Calculated properties

* Al2Ag2Ba (P4/nmm): PET-OMat-S (machine-learned potential) min. optical phonon freq. at Γ (imag. as negative) 44.12 cm^-1
* MgTaRh2 (I4/mmm), neutral Ta vacancy, 32-atom cell, from the pure elements: DFT (PBEsol) defect formation enthalpy ΔHf 2.4 eV
* GaInS2 (I4/mcm), substitutional Cd impurity at the Ga site (CdGa), 1/8 substitution: HSE06 hybrid DFT substitution energy E_sub 1.4 eV
* GaRh2Ta (P4/mmm): DFT (PBEsol) (remark: without LO-TO splitting) ω_max(Γ) 224 cm^-1
* FrScSe2 (P63/mmc): HSE06 hybrid DFT computed widest band gap in the vicinity of the Fermi level 2.252 eV, computed occupied-unoccupied gap 2.252 eV
* MoCrC (P3m1), neutral Cr interstitial, 27-atom cell, from the pure elements: PET-OMat-S (machine-learned potential) defect formation enthalpy ΔHf 4.6 eV
* Co4NbTi2Ge4 (Immm): MACE-MPA-0 (machine-learned potential) V/N 14 A^3/atom
* Y2GeCl2, sheet: vdW-DF3-opt1 VBM depth below vacuum 4.5 eV
* La2Pd3Zn4Al (P-4m2), neutral La-on-Pd antisite (8-fold site), 30-atom cell: r2SCAN meta-GGA electronic density of states near the Fermi level (within about 0.4 eV) 0.545 states/eV per atom
* Al2Ag2La (P4/nmm): HSE06 hybrid DFT electronic density of states near the Fermi level (within about 0.4 eV) 0.503 states/eV per atom
* Ag3Au2, film with its surfaces parallel to the (0001) planes, approx. thickness: 12 Å, orientation: {111} (parent cubic basis), substitution: Li for outermost Ag: DFT (PBEsol) ⟨dNN⟩ 2.653 Å
* Ti3C2N (Immm), (010) surface, 4.3 Å film: PBEsol+DMFT maximum long-time d-shell magnetic moment in the paramagnetic phase 0.079 Bohr magnetons, maximum instantaneous local moment of a d shell 1.485 Bohr magnetons, quasiparticle mass renormalisation 1.136